First-principles data

[r²SCAN] Ag16Cd7MoSi8O32 (P1): net spin moment = 0.00 μB/atom